DFT results

Formula & Space group & Theory & Atomisation energy per atom [eV per atom] & experiment \\
\hline
SrSF & C2/m & AFQMC & 4.769 & - \\
MgCdS2 & R3m & AFQMC & 3.414 & - \\
BiSbSSe2 & P3m1 & AFQMC & 3.085 & - \\
galena (PbS) & Fm$\bar{3}$m, no. 225 & AFQMC & 3.760 & cohesive energy 574.2 kJ/mol (standard enthalpy of atomisation at 298 K) \\
aluminum nitride AlN & R3m, no. 160 & AFQMC & 5.823 & AlN (wurtzite, P63mc): cohesive energy 5.83 eV per atom \\
magnesium carbide MgC$_{2}$ & P4$_{2}$/mnm, no. 136 & AFQMC & 5.307 & - \\
B$_{3}$P$_{2}$Sb & Imm2, no. 44 & AFQMC & 4.808 & - \\
Ca$_{3}$BN$_{3}$ & P4/mmm, no. 123 & AFQMC & 4.897 & - \\